Simulation summary

compound & symmetry & case & method & remark & surface energy per unit area [J/m^2] \\
\hline
Ge3C & P-6m2 & (11-20) surface, 7.3 Å film & DFT-r2SCAN & doubtful: it includes the strain energy of another functional's geometry & 0.13 \\
SrPdZnSi2 (strontium palladium zinc silicide) & #119 & (100) surface plane, 4.3 Å thick film & PET-OMat-S (machine-learned potential) & - & 0.86 \\